DFT results

When Co$_2$BiO$_6$(11$\bar{2}$0) surface (No. 162) (film thickness 9.7 Å) is calculated with HSE06 (remark: doubtful: it includes the strain energy of another functional's geometry), the surface energy σ is 0.9 J/m^2.